Within PBEsol, InGa3N2As2 (010) (space group Cm, no. 8) (5.4 Å thick film) is found to have a γ_surf of 0.28 J m-2.
Within r²SCAN, F_i^0 in In3Ga2As4Sb (space group Cm, no. 8) (supercell size: 30 atoms) is found to have a calculated HOMO-LUMO gap of 0.000 eV.
Within rVV10, Sb_Ta (site 1 of 2) in tantalum tungsten molybdenum sulfide (Ta2WMoS8) (space group P3m1, no. 156) (sublattice concentration 1/6) is found to have a substitution energy E_sub of 4.71 eV.
Zr substituting for Ta in TaPd (space group P4/nmm) (1 in 16) was studied in r²SCAN+SOC, where its DOS near E_F (about ±0.4 eV) equals 0.517 states/eV per atom.
Within HSE06, C_N^0 (site 2 of 5) in Nb6WC2N5 (space group P1, no. 1) (28-atom host supercell, chemical potentials taken from the elemental phases) (remark: doubtful: it includes the strain energy of another functional's geometry) is found to have an E_f of 1.82 eV.
Within HSE06, lutetium aluminum hydride (LuAlH6) (space group Fm-3m, no. 225) is found to have a calculated band gap of 3.92 eV.
hafnium titanium molybdenum silicide (HfTi4MoSi4) (space group P4/m, no. 83) was studied in mBEEF, where its formation energy equals -0.69 eV per atom.
Sn_Ge in Ba2GeSe4 (space group P21/m, no. 11) (sublattice concentration 1/4) was studied in LDA (remark: doubtful: it includes the strain energy of another functional's geometry), where its substitution energy E_sub equals 0.12 eV.
Within PBEsol, LaPtSbO6 (11-20) (space group P312, no. 149) (7.9 Å thick film) is found to have an E_vac − E_CBM of 5.26 eV.
Within BLYP, the (110) facet of cesium strontium tin sulfide (Cs2SrSn2S4) (space group C2/m, no. 12) (7.9 Å thick film) (remark: doubtful: it includes the strain energy of another functional's geometry) is found to have a γ_surf of 0.10 J m-2.
N_O (site 1 of 4) in strontium tin oxide (SrSnO3) (space group C2221, no. 20) (sublattice concentration 1/24) was studied in r²SCAN+D3(BJ), where its substitution energy E_sub equals 5.27 eV.
The (10-10) facet of cesium nickel iodide (CsNiI3) (space group P63/mmc, no. 194) (20.5 Å thick film) was studied in PBEsol (remark: not the ground state), where its magnetization M equals 0.40 Bohr magnetons per atom.